Calculated properties

CrW₃N₄ in P3m1, trigonal, in the W₃MoN₄ lattice by PBE (remark: doubtful) → net magnetization 0.24 μB per atom
GaPtMn₂ in Pmmm, orthorhombic by TPSS → net magnetization 0.00 μB per atom
MnPd2Sb in Fm-3m, on the lattice of MnCo2Sb by PBE → net magnetization 0.95 μB per atom; vs measured: unstrained MnPd2Sb (L2_1 Heusler, Fm-3m): saturation moment per atom = 1.1 μB
PtCo₄Fe₅ in P4/mmm, tetragonal by r2SCAN → net magnetization 2.24 μB per atom
Pt₂VSe₆ in C2/m, monoclinic, biaxial ε_∥ = -4.5%, (001) plane by PBE+rVV10L → net magnetization 0.14 μB per atom
MnMgNaF₆ in C2/c, monoclinic by r2SCAN → net magnetization 0.45 μB per atom
Li2MnN2 in P-3m1 by PBEsol → net magnetization 0.60 μB per atom
Mo₂CrTlO₈ in P-3m1, trigonal by PBE+U → net magnetization 0.25 μB per atom
CoFeB in Cm, monoclinic by PBE → net magnetization 1.01 μB per atom
PbMn₆O₈ in Fm-3m, cubic by PBE+U → net magnetization 1.73 μB per atom
CuCo in P-6m2, hexagonal, ε_[11-20] = +1%, uniaxial by LDA → net magnetization 0.79 μB per atom
LiCrSi2O6 in C2/c, spins alternating (001) planes by r2SCAN → net magnetization 0.00 μB per atom